Calculated properties

DFT (r2SCAN) gives the Cu3TiSe4 (100) surface [P-43m, no. 215] an electron work function of 5.1 eV.